Computed values

triclinic Fe5Ni (P-1) by MEAM (force field) -> bulk modulus K 173 GPa
tetragonal La2PdAu3Ge4 (P-4m2), In atom occupying a Ge lattice site (InGe) (site 2 of 3), substitution level 1/16 by BEEF-vdW (remark: doubtful: it includes the strain energy of another functional's geometry) -> energy of substitution -0.03 eV
Hf3Zr3NbN8 (R-3m) by rev-vdW-DF2 -> density of states within about 0.4 eV of the Fermi energy 0.307 states/eV per atom
cubic MgHfCuZn (F-43m) by DFT (r2SCAN) -> cell parameter a 6.384 Å, volumetric mass density 8.467 g/cm3, nearest-neighbor distance averaged over all atoms 2.764 Å, average distance from Cu to its 8 nearest neighbors 2.764 Å
trigonal In3As2Sb (P-3m1), neutral Cu interstitial (Cu(i)), relative to the pure elements, supercell of 24 atoms by DFT (PBEsol) -> E_f -0.03 eV
rhombohedral RhPd4 (R-3m) by hybrid DFT (HSE06) (remark: doubtful: it includes the strain energy of another functional's geometry) -> E_f 0.04 eV/atom
monoclinic ordered Cd0.8Hg0.2Se0.2Te0.8(010) (Cm), 9.1-Å-thick slab by hybrid DFT (HSE06) -> nearest-neighbor distance averaged over all atoms 2.732 Å, vertical distance between the film's topmost and bottommost nuclei 7.468 Å, smallest interatomic separation 2.595 Å
tetragonal Hf5Te4 (I4/m), Y atom occupying a Hf lattice site (YHf) (12-fold site), dopant: Y, 6.67% by DFT (r2SCAN) -> cell parameter a 10.87 Å, c-axis lattice parameter 3.742 Å, mean dopant-site bond length (CN = 12) 3.185 Å, lattice volume change on a per-atom basis 1.520 %
orthorhombic Ir6NiGa5(001) (Immm), 6.4-Å-thick slab by DFT (PBEsol) -> nearest-neighbor distance averaged over all atoms 2.542 Å, vertical distance between the film's topmost and bottommost nuclei 4.728 Å, smallest interatomic separation 2.475 Å
tetragonal NbPd2(110) (I4/mmm), 11.8-Å-thick slab by hybrid DFT (HSE06) (remark: doubtful: it includes the strain energy of another functional's geometry) -> γ_surf 1.91 J m⁻²
tetragonal ordered ZrSe0.25S0.75 (I4mm) by hybrid DFT (HSE06) -> density of states within about 0.4 eV of the Fermi energy 0.431 states/eV per atom
hexagonal Y2Ir6Al3B (P-6m2) by DFT (PBEsol) -> atomic volume 15.9 Å^3/atom
tetragonal BaCrS2 (P4/nmm), Cu atom occupying a Cr lattice site (CuCr), substitution level 1/8 by DFT (r2SCAN) -> cell parameter a 4.597 Å, c-axis lattice parameter 9.104 Å, mean dopant-site bond length (CN = 5) 2.448 Å, lattice volume change on a per-atom basis -0.925 %
orthorhombic InGa2N2As(010) (Imm2), 7.3-Å-thick slab by vdW-DF-cx -> γ_surf 0.92 J m⁻²
tetragonal LaCoPdP2 (P4/nmm) by PET-OMat-S (machine-learned potential) -> elastic stiffness c44 83.21 GPa, Poisson's ratio (Voigt–Reuss–Hill average) 0.288, longitudinal acoustic velocity (polycrystalline average) 5.472 km s⁻¹, polycrystalline shear wave velocity 2.988 km s⁻¹, Debye temperature from elastic constants 391.0 K
tetragonal SrZn4Ge3 (P4/mmm), neutral interstitial Zn (Zn(i)), 32-atom simulation cell by hybrid DFT (HSE06) -> density of states within about 0.4 eV of the Fermi energy 0.179 states/eV per atom